Formula & Symmetry & Theory & Result \\
\hline
beryllium monosulfide & R3m, rhombohedral & r²SCAN & hole mass (in the ab plane) 1.1 m_e; hole mass (along c) 3.1 m_e \\
Rb2Te2Se3 & C2/m & r2SCAN+rVV10 & nearest neighbours (Te–Se) 2.74 Å; nearest neighbours (Rb–Se) 3.41 Å \\